Calculated properties

| Crystal | Symmetry | Case | Method | Remark | Result |
|---|---|---|---|---|---|
| 2H-tungsten(IV) selenide | - | C-for-W substitution | DFT-HSE06 | - | zero phonon line (electron capture at charge 0) 0.88 eV; relaxation energy (electron capture at charge 0) 0.07 eV; emission peak if radiative (electron capture at charge 0) 0.81 eV; emission width at 300 K (electron capture at charge 0) 0.14 eV |
| trigonal yttrium oxide fluoride | - | S-for-O substitution | DD-RSH-CAM | a charge may not be stable; the carriers may be the host's own | zero phonon line (hole capture at charge -1) 7.32 eV; relaxation energy (hole capture at charge -1) 1.22 eV; mean phonon energy (hole capture at charge -1) 60 meV; lower bound on the Huang Rhys factor (hole capture at charge -1) 20.2; classical barrier to nonradiative capture (hole capture at charge -1) 7.65 eV; emission peak if radiative (hole capture at charge -1) 6.10 eV |
| corundum (aluminium oxide) | - | Cr-for-Al substitution | DFT-HSE06 | this method missed its lab check on levels | zero phonon line (hole capture at charge -1) 5.92 eV; relaxation energy (hole capture at charge -1) 1.66 eV; mean phonon energy (hole capture at charge -1) 78 meV; lower bound on the Huang Rhys factor (hole capture at charge -1) 21.3; classical barrier to nonradiative capture (hole capture at charge -1) 2.75 eV; emission peak if radiative (hole capture at charge -1) 4.27 eV |
| ZnTe | F-43m | interstitial Al | DD-RSH-CAM | a lower state may be missing; the guest may have taken a host atom's site; this method missed its lab check on levels | zero phonon line (electron capture at charge +2) 1.86 eV; relaxation energy (electron capture at charge +2) 0.35 eV; mean phonon energy (electron capture at charge +2) 21 meV; lower bound on the Huang Rhys factor (electron capture at charge +2) 16.4; classical barrier to nonradiative capture (electron capture at charge +2) 1.63 eV; emission peak if radiative (electron capture at charge +2) 1.51 eV |